Al1 Ti1 [P4/mmm, tetragonal], He bound to the Ti vacancy; RPBE on rescaled r²SCAN geometries (remark: not checked against measurements; run without spin, though r2SCAN would give the crystal moments); base-10 logarithm of the number of vacancies per host atom needed to bind half of the helium atoms at 100 °C -33.0; base-10 logarithm of the number of vacancies per host atom needed to bind half of the helium atoms at 400 °C -18.4; base-10 logarithm of the number of vacancies per host atom needed to bind half of the helium atoms at 800 °C -11.6